r²SCAN run on Nb4GeC2S [P-6m2] finished: unscreened Drude plasma energy = 4.74 eV, minimum unscreened plasma energy over polarizations = 4.63 eV, energy of the lowest plasmon mode = 21.71 eV, −ε′/ε″ (633 nm) = 0.24, solar energy absorption of an opaque layer = 39 %, luminous transmittance T_lum for a 10 nm thin film = 25 %